Q: What does SevenNet-0 (machine-learned potential) give for Ta₂V₃W (R3̄m, No. 166)?
A: The average volume per atom is 15.7 Å³ per atom.